Computed values

Si(100)-(2×1), with one F on each dimer atom, F atom (in C5H2F6O2; bonded to C; F-C 1.34 Å; one of 3 alike) of reacted hexafluoroacetylacetone (enol) (inserted into a surface Si-Si bond), coverage 0.85 per nm² by r2SCAN ΔSCF on r2SCAN+rVV10 geometries (remark: its lab check passed, but had no case like this; other products may be lower) => F 1s core ionization energy (relative to the vacuum level of the surface with no adsorbate, calibrated using one experimental peak) 693.11 eV
wurtzite ZnO(10-10) fluorinated to 11.9 F/nm², F atom (in F5Mo; bonded to Mo; one of 3 alike) of reacted MoF6 (split into F5MoO (with O from the slab, on Zn) and F (on Zn)), 0.75 nm⁻² coverage by HSE06 ΔSCF on r2SCAN+rVV10 geometries (remark: its lab check passed, but had no case like this; the surface is metastable, as it has a lower form; other products may be lower; less sure, as electrons probably drifted into a level that the hole pulls down) => F 1s core ionization energy (relative to the vacuum level of the surface with no adsorbate, calibrated using one experimental peak) 692.13 eV
hydroxylated monoclinic HfO2(001), with 7.6 bridging OH per nm², F atom (bonded to Mo, and to Hf of the surface) of intact adsorbed MoF6, coverage 0.95 per nm² by HSE06 ΔSCF on r2SCAN+rVV10 geometries (remark: its lab check passed, but had no case like this; at best metastable, as a reacted form is lower) => F 1s core ionization energy (relative to the vacuum level of the surface with no adsorbate, calibrated using one experimental peak) 690.07 eV
bare hexagonal La<sub>2</sub>O<sub>3</sub>(0001) surface, F atom (bonded to Mo, and to 2 La of the surface; one of 2 alike) of intact adsorbed MoF6, 0.83 nm⁻² coverage by r2SCAN ΔSCF on r2SCAN+rVV10 geometries (remark: its lab check passed, but had no case like this; partly dissociated, with a bond stretched by over 18%; at best metastable, as a reacted form is lower; a bond of the surface opens; a little less sure, as it converged slowly) => F 1s core ionization energy (relative to the vacuum level of the surface with no adsorbate, calibrated using one experimental peak) 689.11 eV
Al<sub>2</sub>O<sub>3</sub>-covered, arsenic-terminated In<sub>0.5</sub>Ga<sub>0.5</sub>As(001), added F atom (bonded to 1 Al at 1.70 Å; 0.9 Å into the amorphous Al2O3 from the interface) at an As dangling bond (backed by one As, one Ga and one In) with added F (charge -2; at the interface) in a stack by PBEsol ΔSCF on HSE06 geometries (remark: atoms' shifts narrowly missed their lab check; one small model of the interface; the alloy is an ordered stand-in; the passivant doesn't stay bonded at the defect; the defect has rebonded away from its first site) => F 1s BE referenced to the In<sub>0.5</sub>Ga<sub>0.5</sub>As VBM (calibrated to a single experimental peak) 683.53 eV
amorphous HfO2 on amorphous InGaZnO4, added F atom (bonded to 1 In at 2.11 Å, 1 Zn at 2.13 Å and 1 Hf at 2.72 Å; 0.9 Å into the amorphous InGaZnO4 from the interface) at an O vacancy with added F (charge +1; 0.9 Å into the amorphous InGaZnO4 from the interface) in a stack by HSE06 ΔSCF (remark: atoms' shifts narrowly missed their lab check; one small model of the interface; includes a wider rearrangement of the stack) => F 1s photoelectron binding energy E<sub>b</sub> (from the a-InGaZnO<sub>4</sub> valence-band top, scale anchored to one experimental line) 681.46 eV
amorphous Al<sub>2</sub>O<sub>3</sub> surface at a coverage of 7.2 F atoms per nm², F atom (bonded to 2 Al of the surface; F-surface Al 1.90 to 1.91 Å) of reacted F2 (split into 2 × F (on Al)), 0.90 nm⁻² coverage by HSE06 ΔSCF on r2SCAN+rVV10 geometries (remark: its lab check passed, but had no case like this; one small patch, and a learned potential made the glass; the surface is metastable, as it has a lower form; other products may be lower) => F 1s core ionization energy (relative to the vacuum level of the surface with no adsorbate, calibrated using one experimental peak) 691.62 eV
Ru(0001) surface with a 1/4 ML p(2×2) oxygen adlayer in hcp hollow sites, F atom (bonded to C, and to Ru of the surface) of intact adsorbed CF2, 0.99 nm⁻² coverage by r2SCAN ΔSCF on r2SCAN+rVV10 geometries (remark: its lab check passed, but had no case like this; at best metastable, as a reacted form is lower) => F 1s core-level binding energy relative to E<sub>F</sub> (calibrated against one experimental peak) 685.41 eV
bare TiN (100) substrate, F atom (bonded to C, and to Ti of the surface) of intact adsorbed CH3F, 0.86 nm⁻² coverage by PBEsol ΔSCF on r2SCAN+rVV10 geometries (remark: its lab check passed, but had no case like this) => F 1s core-level binding energy relative to E<sub>F</sub> (calibrated against one experimental peak) 687.83 eV
a-HfO<sub>2</sub>-coated MoS<sub>2</sub> monolayer, added F atom (bonded to 2 Hf at 2.07 to 2.18 Å with an angle of 100°; 1.0 Å into the amorphous HfO2 from the interface) at an O vacancy with added F (charge +1; 1.0 Å into the amorphous HfO2 from the interface) in a stack by PBEsol ΔSCF on HSE06+D3(BJ) geometries (remark: atoms' shifts narrowly missed their lab check; one small model of the interface) => F 1s binding energy referenced to the valence band maximum of monolayer MoS<sub>2</sub>, single-line calibrated 684.22 eV
TiN(111)–Hf<sub>0.5</sub>Zr<sub>0.5</sub>O<sub>2</sub>–TiN(111) sandwich structure with Hf<sub>0.5</sub>Zr<sub>0.5</sub>O<sub>2</sub> in the orthorhombic phase, added F atom (bonded to 1 Zr at 2.15 Å and 3 Ti at 2.18 to 2.22 Å; 1.1 Å outside the electrode's outer plane that the polarization points towards) at F on O's site (1.1 Å outside the electrode's outer plane that the polarization points towards) in a stack by LAK ΔSCF on r2SCAN geometries (remark: atoms' shifts narrowly missed their lab check; one small model of the interface; includes a wider rearrangement of the stack; atoms move off their sites; the stack's own moments are left out; the oxide's binding energies are probably too high) => Fermi-level-referenced F 1s binding energy (calibrated with one measured line) 687.18 eV
m-HfO<sub>2</sub>(001) between two Ti<sub>3</sub>AlC(001) contacts, added F atom (bonded to 5 Ti at 2.05 to 2.09 Å; 2.1 Å into the electrode from the electrode's outer plane) at F on C's site (2.1 Å into the electrode from the electrode's outer plane) in a stack by r2SCAN ΔSCF (remark: atoms' shifts narrowly missed their lab check; one small model of the interface; includes a wider rearrangement of the stack; the stack's own moments are left out) => Fermi-level-referenced F 1s binding energy (calibrated with one measured line) 687.78 eV
α-cristobalite SiO<sub>2</sub>(101) surface with 4.9 Si-CH<sub>3</sub> groups per nm², F atom (in CHF2; bonded to C; one of 2 alike) of reacted CF2 (turned into CHF2 (with H from the slab, on C)), 0.61 nm⁻² coverage by HSE06 ΔSCF on r2SCAN+rVV10 geometries (remark: its lab check passed, but had no case like this; other products may be lower) => F 1s core ionization energy (relative to the vacuum level of the surface with no adsorbate, calibrated using one experimental peak) 691.83 eV
bare 4H-SiC(11-20), F atom (bonded to Si of the surface) of reacted HF (split into F (on Si) and H (on C)), 0.93 nm⁻² coverage by HSE06 ΔSCF on r2SCAN+rVV10 geometries (remark: other products may be lower) => F 1s core ionization energy (relative to the vacuum level of the surface with no adsorbate, calibrated using one experimental peak) 690.49 eV
uncovered (111) face of Y<sub>2</sub>O<sub>3</sub> in its bixbyite form, F atom (in F5Mo; bonded to Mo; F-Mo 1.84 Å; one of 3 alike) of reacted MoF6 (split into F5Mo (on O and Y) and F (on Y)), 0.52 nm⁻² coverage by r2SCAN ΔSCF on r2SCAN+rVV10 geometries (remark: its lab check passed, but had no case like this; other products may be lower; less sure, as electrons probably drifted into a level that the hole pulls down) => F 1s core ionization energy (relative to the vacuum level of the surface with no adsorbate, calibrated using one experimental peak) 690.23 eV
bare GaAs(110), F atom (bonded to Ga of the surface; F-surface Ga 1.77 Å) of reacted NF3 (split into FN (on As and Ga) and 2 × F (on Ga)), coverage 0.74 per nm² by PBEsol ΔSCF on r2SCAN+rVV10 geometries (remark: its lab check passed, but had no case like this; other products may be lower) => F 1s core ionization energy (relative to the vacuum level of the surface with no adsorbate, calibrated using one experimental peak) 688.10 eV